Computed values

With PBEsol, we obtain for ordered Ta₀.₅Nb₀.₅Mn₂ [F4̄3m, No. 216] a D(E) averaged from about 0.4 eV below to about 0.4 eV above EF of 1.437 states/eV per atom, a spin polarization near the Fermi level of 2.93 % and a largest local magnetic moment (spin contribution) of 0.427 μ_B. With PBE+D3(BJ), we obtain for NbWS2Te2 [P3m1] (remark: doubtful) a D(E) averaged from about 0.4 eV below to about 0.4 eV above EF of 0.465 states/eV per atom. With PBE+D3(BJ), we obtain for TaW₃S₈ [P6̄m2, No. 187] a D(E) averaged from about 0.4 eV below to about 0.4 eV above EF of 0.174 states/eV per atom. Calculations on TaSi₃C₄ [P3m1, No. 156] with LDA yield a D(E) averaged from about 0.4 eV below to about 0.4 eV above EF of 0.294 states/eV per atom. With r2SCAN, we obtain for TaMoN2 [P3] a D(E) averaged from about 0.4 eV below to about 0.4 eV above EF of 0.499 states/eV per atom. With PBE, we obtain for a neutral titanium monovacancy (site 3 of 3) in NbTi₃Si₄ [Pmmm, No. 47] ((001) biaxial strain ε = -1.2% (indexed on the ordered crystal's axes), 32 atoms per cell) a D(E) averaged from about 0.4 eV below to about 0.4 eV above EF of 0.596 states/eV per atom. With PBE, we obtain for substitutional indium on the bismuth site in Sr₄Bi₃ [I4̄3d, No. 220] (16.7% In-doped) a D(E) averaged from about 0.4 eV below to about 0.4 eV above EF of 0.534 states/eV per atom. Calculations on Ge substituting for Al in Zr6AlSn [Pm-3] (1 in 4) with r2SCAN yield a D(E) averaged from about 0.4 eV below to about 0.4 eV above EF of 1.157 states/eV per atom. Calculations on Ta₆S₆AsSe₅ [Cm, No. 8] (short dopant–dopant distance) with PBE+D3(BJ) yield a D(E) averaged from about 0.4 eV below to about 0.4 eV above EF of 0.622 states/eV per atom and a pair association energy (negative favors association) of -0.465 eV. With PBEsol, we obtain for Mg2AgLa [Fm-3m] a D(E) averaged from about 0.4 eV below to about 0.4 eV above EF of 0.504 states/eV per atom, a Hill shear modulus of 18.20 GPa, a Hill-averaged Young's modulus of 48.64 GPa, a second-order elastic constant C11 of 70.38 GPa, a second-order elastic constant C12 of 39.17 GPa and a second-order elastic constant C44 of 20.16 GPa. Calculations on ordered Sn₀.₂Si₀.₁Ge₀.₇ [Cm, No. 8] with PBEsol yield a D(E) averaged from about 0.4 eV below to about 0.4 eV above EF of 0.062 states/eV per atom. Calculations on a neutral germanium monovacancy (site 2 of 3) in SnSi₃CGe₃ [P3m1, No. 156] (32-atom supercell) with PBEsol yield a D(E) averaged from about 0.4 eV below to about 0.4 eV above EF of 0.181 states/eV per atom. With r2SCAN, we obtain for substitutional lanthanum on the barium site (5-fold site) in Ba₅Al₅Pb [P6̄m2, No. 187] (site fraction 1/15) a D(E) averaged from about 0.4 eV below to about 0.4 eV above EF of 0.355 states/eV per atom. Calculations on TaNbC [P3m1] with LDA yield a D(E) averaged from about 0.4 eV below to about 0.4 eV above EF of 0.386 states/eV per atom. With PBEsol, we obtain for a neutral nitrogen monovacancy in InGaNAs [P3m1, No. 156] (36-atom supercell) a D(E) averaged from about 0.4 eV below to about 0.4 eV above EF of 0.155 states/eV per atom. With PBEsol, we obtain for Sr2CaTa3O9 [P4/mmm] a D(E) averaged from about 0.4 eV below to about 0.4 eV above EF of 0.228 states/eV per atom.